DFT results

r²SCAN-L predicts that a Pt dopant on an Au site (6-fold site) in In2ZnAu7Sb2 in Fmmm, #69 (1 in 14) (remark: doubtful: it includes the strain energy of another functional's geometry) has a ΔE_sub of -0.73 eV.
DFT-r2SCAN predicts that La substituting for Ba in Ba2SrGa in P4/mmm (1 in 16) has a ΔE_sub of 0.02 eV.
DFT-PBEsol gives a neutral missing Zn atom in Zn6HfSc2 in P6/mmm, #191 (27-atom cell, from the pure elements) a formation energy E_f of 1.99 eV.
MACE-MPA-0 (machine-learned potential) predicts that a neutral O interstitial in SnRh4Mg2Ge in P4/mmm, #123 (32-atom cell, from the pure elements) has a formation energy E_f of -0.01 eV.